{"formula": "LaPdSn", "sg": "P63/mmc", "xc": "r2SCAN", "magnetic moment [μ_B/atom]": 0.17}
{"formula": "Hg₂In₂Te", "sg": "No. 166", "xc": "r2SCAN+rVV10", "bulk modulus [GPa]": 36}
{"formula": "antiperovskite Sc₃SnC", "xc": "PBEsol", "magnetic moment [μ_B/atom]": 0.00}
{"formula": "Ca₂ZnSi₂O₇", "sg": "No. 113", "xc": "r2SCAN+rVV10", "conduction-band effective mass [mₑ]": 0.49}
{"formula": "TlSmF₄", "sg": "No. 62", "case": "start: HSE06", "xc": "G0W0@HSE06", "remark": "4f levels left out", "smallest direct quasiparticle gap from G0W0 on top of HSE06 [eV]": 6.46, "smallest vertical gap relative to the band gap Eg, both from HSE06-based G₀W₀ [eV]": 0.00}
{"formula": "La₃BiO₆", "sg": "No. 63", "xc": "r2SCAN", "hole self-trapping energy [eV]": 0.40, "depth of the hole polaron level [eV]": 1.58}
{"formula": "YCu₂Te₃ (201)", "sg": "No. 12", "xc": "r2SCAN+rVV10", "surface formation energy [J/m²]": 0.45}
{"formula": "RhPS", "sg": "No. 198", "xc": "r2SCAN+rVV10", "enthalpy of formation [eV per atom]": -0.87}
{"formula": "Y₁₁Al₂₀MoO₄₈", "sg": "No. 22", "xc": "r2SCAN", "mean atomic volume [Å³/atom]": 10.7}
{"formula": "La3SnN2", "sg": "C2/m", "xc": "HSE06", "remark": "the magnetic order is undecided", "maximum local magnetic moment [μ_B]": 0.03, "μ_0M_s [T]": 0.03}
{"formula": "Ti₃Ta", "sg": "No. 225", "xc": "r2SCAN", "maximum local magnetic moment [μ_B]": 0.98, "μ_0M_s [T]": 0.23, "spin polarization ratio at the Fermi energy (absolute value) [%]": 13}
{"formula": "Bi12SnO20", "sg": "I23", "xc": "HSE06", "minimum vertical separation between the two lowest conduction bands near the CBM (HSE06, up to 5 eV) [eV]": 0.00}
{"formula": "Ti₄NbN₄ (001)", "sg": "No. 87", "xc": "RPBE", "RPBE ΔE_ads(*N) [eV]": -2.26}
{"formula": "Sr₄Bi₆O₁₉", "sg": "No. 197", "xc": "r2SCAN", "shear elastic modulus [GPa]": 31, "Young's modulus of elasticity [GPa]": 78}
{"formula": "rhombohedral Bi₂Se₃", "sg": "No. 166", "xc": "r2SCAN+rVV10", "theoretical density [g cm⁻³]": 7.48, "cohesive energy (E_coh) [eV per atom]": 3.08, "experimental value": "density 7.51 g/cm³ (tetradymite), cohesive energy 2.62 eV per atom (heats of formation)"}
{"formula": "Ga₂Si₂O₇", "sg": "No. 15", "xc": "r2SCAN", "enthalpy of formation [eV per atom]": -2.57}
{"formula": "Ag2GaBS4", "sg": "I-4", "xc": "HSE06", "mean atomic volume [Å³/atom]": 18.9}
{"formula": "Yb4Ni2C5", "sg": "Pmm2", "xc": "r2SCAN", "theoretical density [g cm⁻³]": 9.53, "formation energy ΔEcp relative to the most competing phases [meV atom⁻¹]": 49, "cohesive energy (E_coh) [eV per atom]": 5.34, "DOS(EF) [per eV per atom]": 1.41}
{"formula": "Zr₃Zn₃N (100)", "sg": "No. 227", "xc": "r2SCAN", "surface formation energy [J/m²]": 1.96}
{"formula": "A15 V₃As (310)", "xc": "r2SCAN", "surface formation energy [J/m²]": 2.51}
{"formula": "Fe₄Co₅ (110)", "sg": "No. 139", "xc": "r2SCAN", "surface formation energy [J/m²]": 2.47}
{"formula": "NpNiIr", "sg": "No. 74", "xc": "r2SCAN", "remark": "the magnetic order is undecided", "maximum local magnetic moment [μ_B]": 3.54, "μ_0M_s [T]": 0.83, "spin polarization ratio at the Fermi energy (absolute value) [%]": 32}
{"formula": "Cs₁₂FeIr₃F₂₈", "sg": "No. 71", "xc": "HSE06", "remark": "the magnetic order is undecided", "magnetic moment [μ_B/atom]": 0.02}
{"formula": "In₅As₃Se₃", "sg": "No. 8", "xc": "HSEsol", "magnetic moment [μ_B/atom]": 0.00}